1. MgSnSi₂O₆, sheet, bilayer, 0° twist, Sn atop Si: r2SCAN (remark: doubtful) valence band maximum below the vacuum level 3.68 eV
2. Te₂Se, sheet, bilayer, one layer rotated by 180°, Te directly above Se: rVV10 (remark: doubtful) valence band maximum below the vacuum level 5.79 eV
3. SiP, sheet: r2SCAN valence band maximum below the vacuum level 6.19 eV
4. WSTe, sheet, bilayer, 0° twist, S atop W: rev-vdW-DF2 (remark: doubtful) valence band maximum below the vacuum level 3.42 eV
5. PbAt₂, sheet, bilayer, 0° twist, At atop Pb: r2SCAN+rVV10 valence band maximum below the vacuum level 6.00 eV
6. Sc₂Se₃, sheet, parallel-stacked bilayer, Se on top of Se: r2SCAN valence band maximum below the vacuum level 6.66 eV
7. CaMgSbI, sheet: HSEsol valence band maximum below the vacuum level 5.62 eV
8. Sb₂SSe₂, sheet, parallel-stacked bilayer, Se on top of Se: LDA valence band maximum below the vacuum level 5.29 eV
9. CrSCl, sheet, parallel-stacked bilayer, Cl on top of Cl: TM (remark: doubtful) valence band maximum below the vacuum level 6.58 eV
10. BSe, sheet: r2SCAN+D3(BJ) valence band maximum below the vacuum level 5.85 eV
11. NbS₂H, sheet, bilayer, 0° twist, S atop H: HSE03 valence band maximum below the vacuum level 6.68 eV